First-principles data

Ag on Zn's site next to a vacancy of O in wurtzite ZnO (P63mc) (charge 0, spin 1/2, about Cs symmetry, nucleus: Zn with 3 O at 1.93 to 1.94 Å, 2.79 Å from the atom with the most spin) was studied in DFT-HSE06 (remark: this charge is never the stable one), where its quadrupole coupling eQVzz/h of ⁶⁷Zn equals 39.3 MHz, its field-gradient asymmetry η equals 0.06, its net spin on the atom (in its Voronoi cell) equals 0.126 electrons, its net s spin on the atom (in its PAW sphere) equals 0.012 electrons, its net p spin on the atom (in its PAW sphere) equals 0.025 electrons and its net d spin on the atom (in its PAW sphere) equals 0.010 electrons.